crystal; symmetry; case; functional; result
MnIn3Mg2S8; R-3m; calcium substitutional on magnesium, 1/4 substitution; HSE12s; "density of states within about 0.4 eV of the Fermi energy 0.052 states/eV per atom; spin polarization near EF 95.72 %; total magnetic moment per cell 8 Bohr magnetons; maximum atom-resolved spin moment 4.643 Bohr magnetons"
Ga4Cu4Ca3; I-42m; indium substitutional on gallium, 1/12 substitution; r2SCAN; density of states within about 0.4 eV of the Fermi energy 0.436 states/eV per atom
2H-NbSe2; -; -; r2SCAN+D3(BJ); density of states within about 0.4 eV of the Fermi energy 0.707 states/eV per atom
Al4Pt2MoTi; Pmm2; -; r2SCAN; density of states within about 0.4 eV of the Fermi energy 0.640 states/eV per atom
In3AgAu2YCa2; Cm; hafnium substitutional on calcium, 1/6 substitution; r2SCAN+SOC; density of states within about 0.4 eV of the Fermi energy 0.421 states/eV per atom
SnIn2Pd4Ca; R-3m; neutral calcium-on-indium antisite defect, 32-site supercell; r2SCAN-L; density of states within about 0.4 eV of the Fermi energy 0.342 states/eV per atom
IrMoSi; Pnma; -; HSE06; density of states within about 0.4 eV of the Fermi energy 0.511 states/eV per atom
SnFe3Ta2; P63/mmc; neutral tantalum monovacancy, 36-site supercell; LDA; "density of states within about 0.4 eV of the Fermi energy 0.970 states/eV per atom; spin polarization near EF 5.54 %; total magnetic moment per cell 29.1 Bohr magnetons; maximum atom-resolved spin moment 1.763 Bohr magnetons"